Computed values

rev-vdW-DF2 gives the band of the symmetric N-H stretch of weakly hydrogen-bonded NH2 bonded to Si (one mode per cell) at the reacting site after the step N-H* + Si(nPr)(OMe)3 → N-Si(nPr)(OMe)2* + MeOH on β-Si$_{3}$N$_{4}$(0001) with 6.0 NH$_{2}$/nm² and 6.0 NH/nm² (cell area 1.5 nm²) (remark: the product may have lower forms) a d$_{avg}$ of the bonds involved in the stretching mode of 1.022 Å.

r²SCAN+rVV10 gives the band of the Hf-O stretch of O bonded to Hf and Zn (mixed with the motion of the slab's own bonds; one mode per cell) at the reacting site after the step Hf-O-H* + ZnEt2 → Hf-O-ZnEt* + C2H6 (earlier: HfCl4 binds at O-H and loses Cl as HCl, then H2O replaces the grafted group's Cl with OH, releasing HCl (three times)) on α-cristobalite SiO2(101) with 4.9 single silanols per nm² (1.6 nm² cell) (remark: the product may have lower forms) a d$_{avg}$ of the bonds involved in the stretching mode of 1.962 Å and a bond-parallel Cartesian force constant k$_{∥}$ between the two bonded atoms of 17.5 eV/Å².